Calculated properties

Formula	Symmetry	Theory	Atomic volume [Å³ per atom]
PdCu₄Ni₂	P1̄	GGA-PBEsol	11.5
Ta₂RuCo₅	Cmmm	SevenNet-l3i5 (machine-learned potential)	12.6